Formula, Symmetry, Case, Functional, N(E) within ~0.2 eV of EF [states/eV per atom], Average vF [10⁵ m/s]
tetragonal NbRhCoZn, "I-4m2, No. 119", pressurized to 20 GPa, DFT (r2SCAN), 0.366, 5.262